Q: What does BEEF-vdW give for rutile titanium(IV) oxide?
A: The ΔE vs. anatase is 23.89 meV/atom.